r2SCAN+rVV10//rev-vdW-DF2 gives CO adsorbed on Ni-terminated δ-Ni2Si(100) (axes b < a < c) precovered with 5.7 CO per nm² (A = 1.05 nm²) (remark: the same calculation in rev-vdW-DF2 missed its lab check on clean surfaces) an adsorption energy E_ads (negative = bound) of -1.62 eV and a change in E_ads with respect to the pristine surface (positive = less strongly bound) of 0.39 eV.
PBEsol predicts that the band of the bend of OH bonded to Hf and two Zr (the lower in wavenumber of 2 such; one mode per cell) at the reacting site before the step O-HfCl3* + H2O → O-HfCl2(OH)* + HCl (earlier: HfCl4 binds at O-H and loses Cl as HCl) on hydroxylated monoclinic ZrO2(-111), with 4.5 bridging OH per nm² (1.3 nm² cell) (remark: not checked against measurements; rough, from few k-points) has a sum of the two in-plane components of the infrared intensity per cell of 190 km/mol.
rev-vdW-DF2 gives an ordered monolayer of the thiol C6H6S (R-SH → RS* + H*, R = phenyl, H* on a surface anion) on bare rutile GeO2(110) (Γ = 4.2 molecules nm⁻², 3/cell) (remark: this kind of calculation missed its lab check; sensitive to the slab's thickness; such changes were mostly too negative; not every molecule is bonded to the surface; protons moved, so the layer isn't quite the equation's product) a WF shift vs. uncoated substrate (flat-band vacuum-level step) of -1.49 eV.
PBEsol ΔSCF on r2SCAN+rVV10 geometries predicts that a C atom (bonded to 3 H and C; one of 2 alike) of intact adsorbed acetylacetone (enol) on bare Cu2O(111) (coverage 0.81 per nm²) (remark: not checked against measurements; another termination may be more stable; the surface is metastable, as it has a lower form; includes a rearrangement of the slab) has a core-level shift of C 1s with respect to the C bonded to 3 H and C in gaseous acetylacetone, averaged over 2 such atoms of -0.62 eV.
PBEsol gives the band of the antisymmetric Ti-O stretch of O bonded to Si and three Ti (2 modes per cell) at the reacting site after the step O-H* + SiMe3(NMe2) → O-SiMe3* + HNMe2 on O-terminated TiN(111) (a full O layer at the next N sites) with H on 1/3 of the O atoms (simulation cell of 0.9 nm²) (remark: such values missed their lab check in r2SCAN+rVV10; an idealized termination; the product may have lower forms; less sure, as it couples to atoms that were held) an intensity-weighted ⟨ν̃_harm⟩ of 378 cm^-1.
r²SCAN predicts that a pair made of a beryllium-for-aluminum substitution and a germanium-for-aluminum substitution in wurtzite AlN (charge 0, atom: Ge with 4 N at 1.86 to 1.89 Å, part of the defect) has a ground-state Bader charge of Ge of 2.02 e.
PBEsol on HSE06 geometries gives a Si dangling bond (backed by three Si, a model of the Pb1 centre) with P in place of the Si (charge 0; 0.6 Å into the Si from the interface; nearest its centre are P at 0.0 Å, Si at 2.3 Å and Si at 2.3 Å) in a stack of Si(001)–SiO2 interface (remark: atoms' shifts narrowly missed their lab check; one small model of the interface) a Si 2p ΔBE due to the defect (initial state, single atom, r = 3.7 Å from the defect centre) of -0.06 eV, a defect-induced Si 2p core-level binding energy shift (initial-state approximation, mean of 2 atoms at 3.8 Å from the defect centre) of -0.03 eV, a defect-induced Si 2p core-level binding energy shift (initial-state approximation, mean of 3 atoms at 3.9 Å from the defect centre) of 0.04 eV and a Si 2p ΔBE due to the defect (initial state, single atom, r = 4.0 Å from the defect centre) of 0.05 eV.
HSE06 on r2SCAN geometries gives an O atom (bonded to 2 In and 2 Ga; 2.80 Å from the defect) at an O vacancy (charge +2; the missing O was bonded to 1 In and 2 Ga; nearest metals Ga at 2.1 Å, Ga at 2.2 Å, In at 2.8 Å, In at 3.4 Å and In at 3.5 Å) in non-crystalline In–Ga–Zn oxide with [In]:[Ga]:[Zn] = 3:1:1 (remark: such values missed their lab check; a learned potential made the glass) a ¹⁷O C_Q of 2.53 MHz.
HSE06 ΔSCF on r2SCAN geometries gives an O atom (neighbours Ga at 1.92 Å (which has 4 O), In at 2.15 Å (5 O), In at 2.25 Å (6 O), In at 2.34 Å (6 O); 3.96 Å from the defect) at an O vacancy (charge +2; the missing O was bonded to 1 In and 2 Ga; nearest metals Ga at 2.1 Å, In at 2.3 Å, Ga at 2.4 Å, Ga at 3.0 Å and In at 3.5 Å) in a-In-Ga-O (cation ratio In:Ga = 1:1) (remark: not checked against measurements; a learned potential made the glass; without the cell's charged background, about 0.2 eV higher per unit of positive charge) an O 1s BE shift vs. mean O BE of the defect-free film of 0.20 eV.
PBEsol gives the band of the bend of OH bonded to Si (the higher in wavenumber of 2 such; 2 modes per cell) at the reacting site after the step O-SiMe3* + Sn(NMe2)4 → O-Sn(NMe2)3* + SiMe3(NMe2) (earlier: SiMe3(NMe2) binds at O-H and loses NMe2 as HNMe2) on OH-terminated α-cristobalite SiO2(101) with 4.9 single Si-OH groups per nm² (simulation cell of 1.6 nm²) (remark: not checked against measurements; the product may have lower forms) an infrared intensity I⊥ (per cell, field perpendicular to the surface plane) of 22 km/mol.
ωB97X-D3(BJ) predicts that an intermediate of the gas-phase protolysis PtF6 + CH3SH → Pt(CH3S)F5 + HF (triplet, whose only reacting bonds are the old Pt-F and the new H-F) has a H-F bond distance (bond that forms during the reaction) of 1.00 Å and a H-F Mayer bond order (bond formed by the reaction) of 0.77.
r²SCAN predicts that an O atom (bonded to 4 Ga at 1.87 to 2.11 Å) in amorphous Ga-Zn oxide (Ga:Zn = 5:1) (defect-free, quenched sample 5) (remark: such values missed their lab check; a learned potential made the glass) has a ¹⁷O C_Q of 2.66 MHz and an asymmetry parameter of the nuclear quadrupole interaction of 0.40.
HSE06 predicts that a pair made of an yttrium-for-hafnium substitution and a zirconium-for-hafnium substitution in HfO2 [Pca2_1] (charge +1, spin 1, about C1 symmetry, nucleus: O with 2 Hf at 2.10 to 2.14 Å, 1 O at 2.31 Å and 1 Y at 2.37 Å, 4.39 Å from the atom with the most spin) (remark: the electron may be partly the host's own) has a ¹⁷O principal hyperfine coupling constant (smallest in magnitude) of 18.6 MHz, an oxygen-17 hyperfine interaction tensor eigenvalue with the middle absolute value of 19.4 MHz, a largest-magnitude principal value of the ¹⁷O hyperfine tensor of -119 MHz and a core-polarization contribution to the ¹⁷O isotropic hyperfine coupling constant of 39.4 MHz.
harmonic transition-state theory on optB88-vdW//rev-vdW-DF2 gives the reaction Si3H8* → SiH3SiH2* + SiH3* on Si-terminated CoSi2(111) precovered with 2.7 Me-amd per nm² (1.49 nm² cell, Me-amd: N,N'-dimethylacetamidinate) (remark: the same calculation in rev-vdW-DF2 missed its lab check on clean surfaces' barriers; the layer rearranges into a higher form than its reference, and a lower one may exist; the layer has a lower arrangement that the search missed; the barrier may be too high, as the path starts above the reactants' lowest state) a base-10 logarithm of the per-site reverse rate constant in s⁻¹ at 300 °C and unit coverages of -8.8.
rev-vdW-DF2 gives the band of the antisymmetric C-H stretch of CH3 bonded to N (mixed with the antisymmetric C-H stretch of CH3 bonded to C; the higher in wavenumber of 2 such; one mode per cell) at the reacting site after the step Si-H* + Hf(NEtMe)4 → Si-Hf(NEtMe)3* + HNEtMe on Si0.5Ge0.5(100)-(2×1), with one H on each dimer atom (1.2 nm² cell) (remark: one random arrangement of the alloy; the product may have lower forms) a mean bond length ⟨r⟩ of the stretching bonds of 1.101 Å.
r²SCAN gives an O atom (bonded to 4 In; 3.93 Å from the defect) at interstitial H (charge -1; as H on metal; nearest metals In at 1.8 Å, In at 2.1 Å, In at 2.4 Å, Zn at 3.0 Å and Zn at 3.1 Å) in a-In-Zn-O (cation ratio In:Zn = 2:1) (remark: such values missed their lab check; a learned potential made the glass; usually not the lowest form at this charge) a ¹⁷O C_Q of -2.50 MHz and an asymmetry parameter of the nuclear quadrupole interaction of 0.48.